First-principles data

compound  theory  site energy difference (final site minus initial site) [eV]  diffusion barrier [eV]
single oxygen jump along O–Si⁴⁺–O at site 18 (116° and 148° Si–O–Si bridges) of amorphous SiO₂ sample D  PET-MAD (a learned potential)  1.14  2.68
boron diffusion via Si⁰-Si³⁺-O in Si(110)/SiO₂ interface model E (entry 1, d(Si-Si) = 2.34 Å, ∠Si-O-Si = 115°) at a strain of -3.0% and a net charge of +1  HSE06  -0.543  1.24